Computed values

Calculations on the reaction O-H* + Ru(dmbd)(CO)3 → O-Ru(CO)3(dmbd·H)* (Ru(dmbd)(CO)3 = tricarbonyl(2,3-dimethylbutadiene)ruthenium) at a full inhibitor layer of trimethoxy(propyl)silane (bound by Si(nPr)(OMe)3 + H* → SiC5H13O2* + CH4O; 2.8 per nm²), less one molecule per cell, on a-SiO2 with an OH site density of 4.1 sites/nm² (supercell area 1.45 nm², p_gas = 10 Pa) with transition-state theory on optB88-vdW//r2SCAN+rVV10 (remark: not checked against measurements; an unconfirmed saddle; one patch of a glass that a learned potential made; the product can fall back, so it assumes a further step that takes 1 s; the slab has a lower form; with estimated vibrations) yield a log10 of the net rate per site in s⁻¹ at 150 °C, for this reaction in the absence of competing ones of -16.5, a log10 of the net rate per site in s⁻¹ at 250 °C, for this reaction in the absence of competing ones of -16.5 and a log10 of the net rate per site in s⁻¹ at 350 °C, for this reaction in the absence of competing ones of -16.5.